First-principles data

| formula | space group | method | remark | formation energy from the elements [eV/atom] |
|---|---|---|---|---|
| Fe2 Ge3 La2 Si1 | Cm | DFT-HSE06 | doubtful: it includes the strain energy of another functional's geometry | -0.3 |